Calculated properties

Calculations on substitutional O on the N site neighboring a vacant N site in hexagonal gallium nitride (charge +1, spin 1/2, about Cs symmetry, nucleus: Ga with 2 N at 1.96 Å and 1 O at 2.10 Å, with the most spin) with HSE06 (remark: the isotropic part lacks core polarization) yield an isotropic hyperfine parameter a(⁶⁹Ga) of 1791 MHz and a ⁶⁹Ga anisotropic hyperfine parameter b (A∥ = a + 2b) of 41.5 MHz.